Formula  Method  Areal energy density of the interface [J m-2]
TaPd3/O-terminated diamond(001) interface  DFT-r2SCAN  -0.15
Lu3Si5/Si(111) interface, with Cl segregation  DFT-r2SCAN  -0.05
CoSi2 on N-terminated diamond(110)  DFT-r2SCAN  6.43
Ca on ZnS(001)  DFT-r2SCAN  -5.17
Ga/InAs(001) interface  DFT-r2SCAN  0.36
MgAg/6H-SiC(0001) interface  DFT-r2SCAN  1.96
V3B2/BeTe(110) interface  DFT-r2SCAN  2.24
GdSi2/Si(110) interface, with Cl segregation  DFT-r2SCAN  0.15
Cr/AlSb(001) interface  DFT-r2SCAN  1.52
Ca2N/Si(111) interface  DFT-r2SCAN  -0.03
Hf4CuSi4 on BP(001)  DFT-r2SCAN  1.54
IrGa on InP(001)  DFT-r2SCAN  0.66
YPt2/diamond(001) interface  DFT-r2SCAN  4.31
NbRh3/Ga2AsSb(001) interface  DFT-r2SCAN  0.62
LuSi/CdS(000-1) interface  DFT-r2SCAN  -2.09
Ta2AlC on α-Ga2O3(0001)  DFT-r2SCAN  -2.83
RhSi/Si(111) interface, with Sb segregation  DFT-r2SCAN  1.03
MoNi4 on Ga2AsSb(001)  DFT-r2SCAN  0.50
V3Ir/ZnO(10-10) interface  DFT-r2SCAN  1.13
Pt7Cu/GaP(001) interface  DFT-r2SCAN  -0.16
VP/α-Ga2O3(0001) interface  DFT-r2SCAN  -0.11
MoSi2/Si(110) interface, with Ba segregation  DFT-r2SCAN  1.48
ScSi/Si(111) interface, with N segregation  DFT-r2SCAN  0.44
TiS/AlN(10-10) interface  DFT-r2SCAN  2.19
NbC/InP(001) interface  DFT-r2SCAN  0.86
ScNi2Ga on AlGaAs2(001)  DFT-r2SCAN  0.05
HfH2/4H-SiC(0001) interface  DFT-r2SCAN  1.91
Ti5Ge3/AlGaN2(0001) interface  DFT-r2SCAN  0.07
CrB/3C-SiC(001) interface  DFT-r2SCAN  2.96
Cu2As/GaAs(001) interface  DFT-r2SCAN  0.40
NbB/AlN(0001) interface  DFT-r2SCAN  3.07
Re/AlP(001) interface  DFT-r2SCAN  1.41